Calculated properties

RPBE predicts that a single Sn atom adsorbed on Rh(111) (remark: the same calculation in r2SCAN+rVV10 missed its lab check on metal adatoms) has an adsorption energy from the free atom (negative if bound) of -4.069 eV.
BEEF-vdW on rescaled rev-vdW-DF2 geometries gives Zr in place of one Ru atom in the top plane of the stepped Ru(10-15) surface (remark: the same calculation in rev-vdW-DF2 missed its lab check on pure metals) a substitution energy (Zr taken from solid Zr, Ru returned to solid Ru) of -1.73 eV and a segregation energy (from the like site 3.9 Å deep, negative if this site is favored) of -1.06 eV.
PBEsol ΔSCF on r2SCAN+rVV10 geometries gives an N atom (in C8H20N2OTa; bonded to C and Ta) of the adsorbed product of the step O-Ta(NtBu)(NEt2)2* + H2O → O-Ta(NtBu)(NEt2)(OH)* + HNEt2 (earlier: Ta(NtBu)(NEt2)3 binds at O-H and loses NEt2 as HNEt2) on non-crystalline InGaZnO₄ carrying 6.9 OH per nm² of surface (surface coverage 0.86 nm⁻²) (remark: its lab check passed, but had no case like this; one small patch, and a learned potential made the glass; the surface is metastable, as it has a lower form; the product may have lower forms) a core-level N 1s binding energy (from the vacuum level of the adsorbate-free surface, calibrated to one measured line) of 401.02 eV.
B3LYP-D4/C-PCM with no outer waters predicts that the [Co(C₇H₆N₂)(OH)(H₂O)₃]⁺ cation in water (trigonal bipyramidal, quartet, ligand bound by 1 ring N, protonated at ring N; ligand, in any protonation state: benzimidazole) has a bond length from Co to the ligand's ring N of 2.040 Å, a bond length from Co to hydroxide of 1.902 Å, a shortest bond length from Co to water of 2.084 Å and a longest bond length from Co to water of 2.288 Å.
HSE06 gives Si occupying one C site near the interface between (1-100)-oriented 4H-SiC and its SiO₂ overlayer (site with 1 O and 3 Si neighbors in amorphous SiO₂, 0.2 Å away from interface 2) (remark: one site in one model; its depth differs with its charge; this method missed its lab check) a vertical level above valence band of 4H-SiC (charge +1 to 0) of 1.14 eV, a relaxation energy after the vertical transition (charge +1 to 0) of 0.56 eV, a vertical level above valence band of 4H-SiC (charge 0 to +1) of 0.09 eV, a relaxation energy after the vertical transition (charge 0 to +1) of 0.50 eV and a mass-weighted displacement ΔQ between the charge states (+1/0) of 1.2 amu^½ Å.
r2SCAN+rVV10 predicts that the reaction Na-O + H2 → Na-H + H-O of one molecule with one Na-O bond in amorphous Na₂Si₂O₅ network (representative Na–O bond of 2.24 Å, attacked Na 5-coordinated by O, leaving O bonded to 1 Si and 3 Na at 86°, 116° and 120° to the bond, transition state) (remark: a learned potential made the glass; other bonds change too; the attacked bond doesn't fully break) has a distance from the attacked Na to the leaving O of 2.31 Å, a distance from the attacked Na to the molecule's attacking H of 2.25 Å, a distance from the molecule's attacking H to the transferred H of 1.11 Å and a distance from the leaving O to the transferred H of 1.16 Å.
r2SCAN predicts that InAlP2 (P-4m2) with O on 6.25% of the P sites (1.4×10²¹ cm⁻³) (ordered alloy, periodic array of neutral dopants, at the undoped r2SCAN lattice, no spin-orbit coupling) (remark: not checked against measurements) has an energy of the conduction valley at 0.21 of the way from Γ to Z relative to the band edge (undoped host) of 0.134 eV, a change on doping in the energy of the conduction valley at 0.21 of the way from Γ to Z relative to the band edge of -0.008 eV and an energy of the conduction valley at R relative to the band edge (undoped host) of 0.267 eV.
r2SCAN-D4/SMD//B3LYP-D4 gives the aqueous cleavage of the B-O bond of BF₂-OSi(OH)₃ (a cluster model of borosilicate glass) by HF with H₃PO₄ (with 3 extra water molecules treated explicitly, 1 mol L⁻¹ preassembled etchant, via an associative pathway) (remark: this method missed its lab check) a Gibbs energy of the reactant complex relative to the separated reactants (25 °C) of 5.1 kJ/mol, a Gibbs energy of the first intermediate relative to the separated reactants (adduct, 25 °C) of -50.6 kJ/mol, a Gibbs energy of the second intermediate relative to the separated reactants (adduct, 25 °C) of -35.2 kJ/mol and a Gibbs energy of the product complex relative to the separated reactants (25 °C) of -40.4 kJ/mol.
r2SCAN predicts that an O atom (bonded to 4 In; 3.66 Å from the defect) at an O vacancy holding one H (charge -1; as H on metal; the missing O was bonded to 4 In; nearest metals In at 1.9 Å, In at 1.9 Å, In at 2.2 Å, In at 2.7 Å and In at 3.9 Å) in amorphous 4:1:1 indium-gallium-zinc oxide (remark: not checked against measurements; a learned potential made the glass; it may ionize in a larger cell; metals trap two of the electrons, and in HSE06 such forms are almost never as stable as charge +1; without the cell's charged background, about 0.2 eV higher per unit of positive charge; with the core hole its sign may differ) has an initial-state O 1s binding-energy shift (relative to its element's mean in the defect-free film) of -0.06 eV and an initial-state O 1s binding-energy shift (relative to the same atom without the defect) of -0.21 eV.
r2SCAN on HSE06 geometries gives an aluminum–aluminum defect pair (AlHf–AlHf) in ferroelectric orthorhombic hafnium oxide (charge -1, spin 1/2, about C1 symmetry, nucleus: Hf with 7 O at 2.05 to 2.33 Å, 3.48 Å from the atom with the most spin) (remark: this charge is never the stable one; the electron may be partly the host's own) a net spin on the atom (in its Voronoi cell) of -0.001 electrons.
harmonic transition-state theory on RPBE//rev-vdW-DF2 gives the reaction CNH* → CN* + H* on Al/Ru-terminated RuAl(110) a log10 of the forward rate constant in s⁻¹ (200 °C) of 7.9, a log10 of the forward rate constant in s⁻¹ (300 °C) of 8.7, a log10 of the forward rate constant in s⁻¹ (400 °C) of 9.3 and a log10 of the backward rate constant in s⁻¹ (300 °C, per site at unit coverages) of 8.1.
r2SCAN gives Mn at the Σ13 (431)[-111] symmetric tilt grain boundary in bcc Mo (substituting for Mo, 3.95 solute atoms per nm²) a shortest Mn-Mo distance of 2.36 Å, a shortest Mn-Mn distance of 2.73 Å, a Bader charge of the Mn solute of -0.15 e and an expansion normal to the boundary, relative to the clean one of -0.18 Å.
TASK on r2SCAN geometries gives AlAs:Si (F-43m, N_Si = 6.8×10²⁰ cm⁻³, 3.12% of As sites) (periodic charge-neutral doping, pristine r2SCAN lattice constants, SOC not included) (remark: not checked against measurements) a Fermi level below the valence band edge (undoped host with as many holes in rigid bands) of 0.145 eV and a density of states at the Fermi level (undoped host with as many holes in rigid bands) of 6.9e+21 per eV per cm³.
TASK predicts that a Si vacancy near the Si₃N₄/Si(001) interface (1.2 angstroms inside the silicon from interface 1) (remark: one site in one model; includes a wider rearrangement of the stack; the carrier is trapped on other atoms nearby; its rebonding leaves an atom further out short of a bond; the same calculation in HSE06 missed its lab check) has a transition level above valence band of Si (0/-1) of 0.36 eV.
ωB97M-V/SMD//B3LYP-D4 predicts that the aqueous species GaF₂(H₂O)–OGa(OH)₂(H₂O) (prior to attack on the bond marked by the dash) has a Ga-O Wiberg bond order (bond to the leaving group) of 0.49, an intrinsic atomic orbital charge on the central Ga of 1.52 e, an intrinsic atomic orbital charge on the leaving O of -0.82 e, a HOMO energy of -11.166 eV and a LUMO energy (may be a diffuse state) of 0.209 eV.
PBEsol ΔSCF on r2SCAN geometries gives an aluminum–aluminum defect pair (AlZr–AlZr) in monoclinic zirconia (charge -2, atom: Al with 5 O at 1.85 to 2.00 Å, part of the defect) (remark: such values missed their lab check, which had only other elements) a core-level Al 2p binding-energy shift (relative to Al on Zr's site at charge -1) of -0.23 eV.
r2SCAN-D4//ωB97X-D3(BJ) gives the vapor-phase conversion of WH(O)₂Cl and AlH₃ into WH₂(O)₂ and AlH₂Cl by exchange of ligands (remark: not checked against measurements) a reaction enthalpy at 298 K of -7.1 kJ/mol.
r2SCAN predicts that gold incorporated on the carbon sublattice (AuC) in AlTa₂C (space group #194) has a magnetic moment of Au of 0 μB, a relaxation volume of 23.2 Å³, a shortest Au-Ta distance of 2.48 Å and a shortest Au-C distance of 3.09 Å.
PW6B95-D3(BJ)//ωB97X-D3(BJ) predicts that the gas-phase proton-transfer reaction SiBr₄ + H₂O₂ → SiBr₃OOH + HBr (remark: the same calculation in ωB97M-V missed its lab check on activation energies) has an activation enthalpy at 298 K (from separated reactants, singlet path) of 88.3 kJ/mol.
PW6B95-D3(BJ)//ωB97X-D3(BJ) gives the reactant complex of the gas-phase abstraction WCl5 + GeH3 → WCl4 + GeH3Cl (triplet) (remark: not checked against measurements; strong spin-orbit coupling is left out) an enthalpy at 298 K relative to the separated reactants of -25.6 kJ/mol.
r2SCAN predicts that tetragonal (P42/nmc) ZrO2 with C on 3.12% of the anion sites and compensating vacancies on 3.12% of the O sites (stress-free, Zr32C2O60 cell) (remark: the same calculation in r2SCAN+rVV10 missed its lab check) has an energy relative to the polar Pca21 phase of -3.5 meV per formula unit.
LAK on r2SCAN geometries gives an O atom (bonded to 2 Ga and 1 Zn; 3.56 Å from the defect) at interstitial H (charge -1; as a hydroxyl; nearest metals Ga at 2.4 Å, Ga at 2.5 Å, Ga at 2.6 Å, Ga at 3.0 Å and In at 3.1 Å) in amorphous 1:4:1 indium-gallium-zinc oxide (remark: such values missed their lab check; a learned potential made the glass; metals trap two of the electrons, and in HSE06 such forms are almost never as stable as charge +1) a quadrupole coupling C_Q of ¹⁷O of 4.48 MHz.
CCSD(T)//ωB97X-D3(BJ) predicts that the gas-phase dissociative electron attachment e⁻ + GeMe3(SMe) → GeMe3 + SMe⁻ (remark: not checked against measurements) has a thermochemical threshold energy at 0 K of 1.63 eV.
r2SCAN gives a freestanding (111) thin film (t = 1.91 nm) of tantalum nitride (TaN) (space group #225) (15-atomic-layer slab with two Ta-terminated surfaces) (remark: not checked against measurements) an excess energy over the bulk crystal (0 K, surplus atoms referred to Ta metal) of 0.174 eV/atom and an excess energy per nominal surface area (0 K, surplus atoms referred to Ta metal) of 2.49 J/m².
ωB97M-V//ωB97X-D3(BJ) predicts that the gas-phase proton-transfer reaction SiHCl₂N(CH₃)₂ + HCl → SiCl₃N(CH₃)₂ + H₂ (remark: this method missed its lab check on activation energies) has an activation enthalpy at 298 K (from separated reactants, singlet path) of 150.2 kJ/mol.
ωB97M-V/C-PCM//B3LYP-D4 gives the aqueous cleavage of the Si-N bond of Si(NHSiH₃)₂(OH)-NHSiH₃ (a cluster model of silicon nitride) by acetic acid (3 additional explicit water molecules, 1 M etchant, associative pathway, not the lowest path found) (remark: this method missed its lab check; ωB97M-V's Si-N barriers are far below those from measured etch rates) a Gibbs energy barrier at 25 °C (largest rise from the reactants or any minimum reached first) of 75.1 kJ/mol.
DD-PBE0 gives interstitial H in amorphous In-Y-O with an In/Y atomic ratio of 5/1 (remark: a learned potential made the glass; not checked against measurements; only 4 of 12 sites gave a value; a larger cell would probably lower r2SCAN's barrier at some sites) a standard deviation over sites of the lowest single-hop barrier (charge -1, from H on metal to a hydroxyl) of 0.43 eV.
LDA predicts that perovskite SrZrO3 with 1 Bi for Sr and 1 Na for Sr in 8 formula units (lowest arrangement found, stress-free, space group Pm, pseudocubic axes a ≤ b ≤ c) (remark: the same calculation in r2SCAN+rVV10 missed its lab check; functionals give different space groups; the cell is polar, so this may be a frozen ferroelectric's response) has a soft-mode frequency along a of 57 cm-1, a soft-mode frequency along b of 34 cm-1, a soft-mode frequency along c of 50 cm-1, a soft-mode share of the ionic permittivity along a of 0.16, a soft-mode share of the ionic permittivity along b of 0.47 and a soft-mode share of the ionic permittivity along c of 0.31.
r2SCAN gives a Zn atom (bonded to 4 O; 3.86 Å from the defect) at interstitial H (charge -1; as H on metal; nearest metals Ga at 1.5 Å, Ga at 3.3 Å, Zn at 3.3 Å, Ga at 3.3 Å and Ga at 3.4 Å) in non-crystalline Ga-Zn oxide of metal composition Ga:Zn = 2:1 (remark: such values missed their lab check; a learned potential made the glass; usually not the lowest form at this charge; includes a lasting rearrangement of the glass) a quadrupole coupling C_Q of ⁶⁷Zn of -9.0 MHz and a field-gradient asymmetry η of 0.85.
PBE0-D3(BJ)//ωB97X-D3(BJ) predicts that the pre-reaction complex of the gas-phase silylation ScCl₃ + Si₂Cl₆ → Sc(SiCl₃)Cl₂ + SiCl₄ (singlet state) (remark: not checked against measurements) has an enthalpy at 298 K relative to the separated reactants of -56.8 kJ/mol.
LAK with a full core hole on r2SCAN geometries gives an O atom (neighbours Zn at 1.90 Å (which has 4 O), In at 2.10 Å (5 O), In at 2.12 Å (6 O)) in non-crystalline In-Zn oxide of metal composition In:Zn = 1:3 (defect-free quenched configuration #5, spectral broadening 1 eV, measured ZnO peak used as the energy calibration standard) (remark: such values missed their lab check; a learned potential made the glass) an onset of the O K-edge absorption (where the cross-section reaches 0.25 Mb) of 531.38 eV, a centroid of the O K-edge absorption (over 528 to 548 eV) of 538.51 eV, a peak energy of the O K-edge absorption (1st of 3 peaks) of 533.8 eV, a peak energy of the O K-edge absorption (2nd of 3 peaks) of 538.8 eV and a peak energy of the O K-edge absorption (3rd of 3 peaks) of 544.9 eV.
r2SCAN predicts that an O atom (bonded to 1 In and 2 Ga; 2.74 Å from the defect) at an O vacancy holding one H (charge -1; as H on metal; the missing O was bonded to 1 In and 3 Zn; nearest metals Zn at 2.0 Å, Zn at 2.2 Å, In at 2.2 Å, Zn at 2.4 Å and Zn at 3.2 Å) in amorphous 2:1:3 indium-gallium-zinc oxide (remark: such values missed their lab check; a learned potential made the glass; it may ionize in a larger cell; metals trap two of the electrons, and in HSE06 such forms are almost never as stable as charge +1) has a quadrupole coupling C_Q of ¹⁷O of 4.84 MHz and a field-gradient asymmetry η of 0.20.